{"compound": "amorphous SiO2 with 4.1 OH per 100 Å² of surface", "system": "HfCl4 adsorbed, 1.45 nm² cell", "method": "r2SCAN+rVV10", "remark": "one patch of a glass that a learned potential made; the slab has a lower form", "Δμ per cell on adsorption (positive for positive end outward) [e Å]": -0.67, "ΔE_ZPE of adsorption [eV]": 0.04, "entropy change on adsorption (harmonic approximation, 250 °C, 1 bar) [J/(mol K)]": -182}